DFT results

β-silicon nitride, carbon dopant on a nitrogen site adjacent to a carbon dopant on a nitrogen site (C_N–C_N), most stable geometry for each charge state
functional: HSE06
remark: the pair may not be bound; its two charges lie on unlike sites or axes; not checked against measurements
defect level E(0/-2) − Ev, hydrostatic strain with ΔV/V₀ = -1.5%: 3.437 eV
defect level E(0/-2) − Ev, hydrostatic strain with ΔV/V₀ = +1.5%: 3.350 eV
CTL (0/-2) referenced to the valence band edge, -2% in-plane biaxial strain on (001): 3.221 eV
CTL (0/-2) referenced to the valence band edge, +2% in-plane biaxial strain on (001): 3.581 eV
Fermi level above EV at which the stable charge state changes between 0 and -2, for the lowest-energy defect orientation at -1% strain under uniaxial stress along [100]: 3.308 eV
Fermi level above EV at which the stable charge state changes between 0 and -2, for the lowest-energy defect orientation at +1% strain under uniaxial stress along [100]: 3.387 eV

rhombohedral perovskite lanthanum aluminum oxide, aluminum vacancy adjacent to a nitrogen dopant on an oxygen site (V_Al–N_O), most stable geometry for each charge state
functional: HSE06
remark: rough, as the host's stress is far from linear; the supercell may bias an open shell's anisotropy; not checked against measurements
defect level E(+2/+1) − Ev, hydrostatic strain with ΔV/V₀ = -1.5%: 1.706 eV
defect level E(+2/+1) − Ev, hydrostatic strain with ΔV/V₀ = +1.5%: 1.773 eV
CTL (+2/+1) referenced to the valence band edge, +2% in-plane biaxial strain on (001): 1.729 eV
Fermi level above EV at which the stable charge state changes between +2 and +1, for the lowest-energy defect orientation at -1% strain under uniaxial stress along [100]: 1.667 eV
Fermi level above EV at which the stable charge state changes between +2 and +1, for the lowest-energy defect orientation at +1% strain under uniaxial stress along [100]: 1.735 eV